1. amorphous oxide with a metal composition of In:Ga:Zn = 3:1:2, Ga atom (bonded to 4 O; 3.19 Å from the defect) at an O vacancy (charge +2; the missing O was bonded to 2 In and 1 Zn; nearest metals Zn at 2.0 Å, In at 2.3 Å, In at 2.6 Å, Ga at 3.2 Å and Zn at 3.3 Å): r2SCAN (remark: such values missed their lab check; a learned potential made the glass) ⁷¹Ga C_Q 9.0 MHz, quadrupolar asymmetry 0.34
2. amorphous-phase Ga2O3, Ga atom (bonded to 4 O; 3.45 Å from the defect) at an O vacancy holding one H (charge +1; as H on metal; the missing O was bonded to 3 Ga; nearest metals Ga at 1.8 Å, Ga at 1.8 Å, Ga at 2.6 Å, Ga at 3.1 Å and Ga at 3.4 Å): LAK on r2SCAN geometries (remark: such values missed their lab check; a learned potential made the glass) ⁷¹Ga C_Q 15.5 MHz
3. amorphous-phase InGaZnO4, Ga atom (bonded to 4 O at 1.86 to 1.90 Å), no defects, quench #5: r2SCAN with semicore states (remark: such values missed their lab check; a learned potential made the glass) ⁷¹Ga C_Q -12.3 MHz
4. amorphous oxide with a metal composition of In:Ga:Zn = 4:1:1, Ga atom (bonded to 4 O; 2.88 Å from the defect) at interstitial H (charge -1; as H on metal; nearest metals Zn at 1.8 Å, In at 1.8 Å, In at 2.8 Å, Ga at 2.9 Å and In at 3.0 Å): HSE06 on r2SCAN geometries (remark: such values missed their lab check; a learned potential made the glass; usually not the lowest form at this charge) ⁷¹Ga C_Q 15.1 MHz